Simulation summary

We ran r²SCAN on SrAuAl3 (I4mm) and found that its E_f is -0.5 eV per atom. When rhombohedral Li5MgAlSi (lithium magnesium aluminum silicide) (R3m) is calculated with r²SCAN, the E_f is -0.2 eV per atom. We ran optB86b-vdW on tetragonal CuTeBr (P4122) and found that its E_f is -0.2 eV per atom. We ran r²SCAN on SiP (P63/mmc) and found that its E_f is -0.2 eV per atom. Measurements on SiP (Cmc21) find a formation enthalpy of -15 kcal/mol.